Q: What does r²SCAN give for an In atom (neighbours O at 2.03, 2.13, 2.17 and 2.22 Å; H at 1.78 Å; nearest metal Zn at 3.02 Å; 1.78 Å from the defect) at an O vacancy holding two H (charge +2; as one H on metal and a hydroxyl; the missing O was bonded to 3 In; nearest metals In at 2.0 Å, In at 2.1 Å, In at 2.3 Å, Zn at 3.1 Å and In at 3.2 Å) in amorphous InGaZnO4 (remark: such values missed their lab check, which had only other elements; a learned potential made the glass)?
A: The ¹¹⁵In C_Q is 414 MHz and the electric-field-gradient (EFG) asymmetry η is 0.82.